With RPBE on r2SCAN geometries, we obtain for the recoil ejection of HfCl4 from the surface of HCl-modified a-HfO$_{2}$ (7.5 HCl per nm² added to the bare surface) (outward-normal kick to the whole HfCl$_{4}$ group incl. shared ligands, 2 Hf-Cl and 2 Cl-Hf bonds to the surface, Hf 2.09 Å below the highest atom, 1.19 nm² cell, 0 K) (remark: not checked against measurements; a learned potential made the glass) a single-point removal energy of neutral HfCl$_{4}$ with no geometry optimization of 2.97 eV.
Calculations on the recoil ejection of SiH3 from the surface of initially bare Si(111), with adatoms and rest atoms (2×2), then modified (added H: 15.6 per nm²) (SiH$_{3}$ group with 1 Si–Si back-bond and its Si at 0.73 Å below the outermost atom, launched as a whole along the outward normal, 1.54 nm² surface cell, T = 0 K) with PBEsol on r2SCAN geometries (remark: the same calculation in r2SCAN missed its lab check on differences between elements' cohesive energies) yield a single-point removal energy of neutral SiH$_{3}$ with no geometry optimization of 3.17 eV.